[r²SCAN] elemental rhodium [Fm-3m, #225], free-standing (111) nanofilm (thickness 1.76 nm), 8 atomic layers thick, top surface covered by an ordered hydrogen overlayer at 8 atoms nm⁻², T = 300 K, current ∥ [1-21] (remark: not checked against measurements; magnetic here, unlike the bulk, perhaps spuriously; functionals differ widely on its moments): width-normalized ballistic conductance = 38.5 G₀/nm, ballistic conductance per unit cross-sectional area = 1.70 ×10¹⁵ S/m², ratio of ballistic conductance per cross-sectional area to that of the bulk = 0.736, σ/σ_bulk in the constant relaxation time approximation with τ = τ_bulk = 0.558, relative contribution of the majority spin channel to the total ballistic conductance = 50 %
[PBEsol + non-self-consistent spin-orbit coupling on rescaled r2SCAN geometries] molybdenum monophosphide [P-6m2, #187], free-standing (0001) nanofilm (thickness 3.02 nm), 19 atomic layers thick, Mo-terminated top and bottom, current in the [1-100] direction at 300 K (remark: not checked against measurements): ballistic conductance per unit width at E − EF = -0.2 eV = 23.4 G₀/nm, ballistic conductance per unit width at E − EF = -0.1 eV = 24.5 G₀/nm, ballistic conductance per unit width at E − EF = +0.1 eV = 21.8 G₀/nm, ballistic conductance per unit width at E − EF = +0.2 eV = 21.0 G₀/nm
[r²SCAN] molybdenum [Im-3m, #229], free-standing (110) nanofilm (thickness 4.01 nm), 18 monolayers, 300 K, transport along [1-1-1] (remark: not checked against measurements): width-normalized ballistic conductance = 63.2 G₀/nm, ballistic conductance per unit cross-sectional area = 1.22 ×10¹⁵ S/m², ratio of ballistic conductance per cross-sectional area to that of the bulk = 1.01, σ/σ_bulk in the constant relaxation time approximation with τ = τ_bulk = 0.913
[r²SCAN] nickel monoaluminide [Pm-3m, #221], free-standing (110) nanofilm (thickness 1.82 nm), 9 monolayers, 300 K, transport along [1-10] (remark: not checked against measurements): width-normalized ballistic conductance = 21.1 G₀/nm, ballistic conductance per unit cross-sectional area = 0.896 ×10¹⁵ S/m², ratio of ballistic conductance per cross-sectional area to that of the bulk = 0.871, σ/σ_bulk in the constant relaxation time approximation with τ = τ_bulk = 0.759
[r²SCAN] wolfram [Im-3m, #229], free-standing (110) nanofilm (thickness 0.67 nm), 3 monolayers, 300 K, transport along [1-1-1] (remark: not checked against measurements): ballistic conductance per unit width at E − EF = -0.2 eV = 12.9 G₀/nm, ballistic conductance per unit width at E − EF = -0.1 eV = 12.2 G₀/nm, ballistic conductance per unit width at E − EF = +0.1 eV = 11.6 G₀/nm, ballistic conductance per unit width at E − EF = +0.2 eV = 11.8 G₀/nm
[RPBE on rescaled r2SCAN geometries] ruthenium monoaluminide [Pm-3m, #221], free-standing (110) nanofilm (thickness 1.9 nm), 9 atomic layers thick, top surface covered by an ordered oxygen overlayer at 7.9 atoms nm⁻², T = 300 K, current ∥ [1-10] (remark: not checked against measurements; functionals differ widely on its moments): width-normalized ballistic conductance = 19.4 G₀/nm, ballistic conductance per unit cross-sectional area = 0.782 ×10¹⁵ S/m², ratio of ballistic conductance per cross-sectional area to that of the bulk = 0.589, σ/σ_bulk in the constant relaxation time approximation with τ = τ_bulk = 0.450, fraction of the adsorbate-free film's ballistic conductance along the same lattice direction = 0.850
[PBEsol on rescaled r2SCAN geometries] nickel monosilicide [Pnma, #62], free-standing (100) nanofilm (thickness 0.77 nm), 12-atomic-layer slab, both surfaces Si-terminated, unrelaxed spacing of 0.87 Å to the subsurface Ni layer, T = 300 K, transport along [010] (remark: not checked against measurements): ballistic conductance per unit width at E − EF = -0.2 eV = 7.93 G₀/nm, ballistic conductance per unit width at E − EF = -0.1 eV = 6.97 G₀/nm, ballistic conductance per unit width at E − EF = +0.1 eV = 6.12 G₀/nm, ballistic conductance per unit width at E − EF = +0.2 eV = 5.96 G₀/nm
[PBEsol + non-self-consistent spin-orbit coupling on rescaled r2SCAN geometries] iridium [Fm-3m, #225], free-standing (110) nanofilm (thickness 0.68 nm), 5 atomic layers thick, top surface covered by an ordered chlorine overlayer at 9.5 atoms nm⁻², T = 300 K, current ∥ [1-10] (remark: not checked against measurements; functionals differ widely on its moments; the adsorbed atoms are so close that they probably repel and overlap): ballistic conductance per unit width at E − EF = -0.2 eV = 10.3 G₀/nm, ballistic conductance per unit width at E − EF = -0.1 eV = 10.4 G₀/nm, ballistic conductance per unit width at E − EF = +0.1 eV = 13.0 G₀/nm, ballistic conductance per unit width at E − EF = +0.2 eV = 12.3 G₀/nm
[r²SCAN] scandium trialuminide [Pm-3m, #221], free-standing (110) nanofilm (thickness 0.72 nm), 5 atomic layers thick, Al-terminated top and bottom, top side covered with 4.2 ordered F adatoms per nm², current in the [1-10] direction at 300 K (remark: not checked against measurements): ballistic conductance per unit width at E − EF = -0.2 eV = 5.78 G₀/nm, ballistic conductance per unit width at E − EF = -0.1 eV = 5.70 G₀/nm, ballistic conductance per unit width at E − EF = +0.1 eV = 4.67 G₀/nm, ballistic conductance per unit width at E − EF = +0.2 eV = 3.85 G₀/nm
[PBEsol + non-self-consistent spin-orbit coupling] platinum [Fm-3m, #225], free-standing (111) nanofilm (thickness 0.45 nm), 2 monolayers, 300 K, transport along [10-1] (remark: not checked against measurements): ballistic conductance per unit width at E − EF = -0.2 eV = 9.92 G₀/nm, ballistic conductance per unit width at E − EF = -0.1 eV = 10.0 G₀/nm, ballistic conductance per unit width at E − EF = +0.1 eV = 9.74 G₀/nm, ballistic conductance per unit width at E − EF = +0.2 eV = 8.72 G₀/nm
[r²SCAN] copper [Fm-3m, #225], free-standing (110) nanofilm (thickness 1.39 nm), 11 monolayers, 300 K, transport along [001] (remark: not checked against measurements): ballistic conductance per unit width at E − EF = -0.2 eV = 17.4 G₀/nm, ballistic conductance per unit width at E − EF = -0.1 eV = 17.4 G₀/nm, ballistic conductance per unit width at E − EF = +0.1 eV = 17.4 G₀/nm, ballistic conductance per unit width at E − EF = +0.2 eV = 18.0 G₀/nm
[r²SCAN] elemental tantalum [Im-3m, #229], free-standing (111) nanofilm (thickness 1.15 nm), 12 monolayers, 300 K, transport along [10-1] (remark: not checked against measurements; magnetic here, unlike the bulk, perhaps spuriously; functionals differ widely on its moments): ballistic conductance per unit width at E − EF = -0.2 eV = 9.52 G₀/nm, ballistic conductance per unit width at E − EF = -0.1 eV = 7.74 G₀/nm, ballistic conductance per unit width at E − EF = +0.1 eV = 5.50 G₀/nm, ballistic conductance per unit width at E − EF = +0.2 eV = 6.35 G₀/nm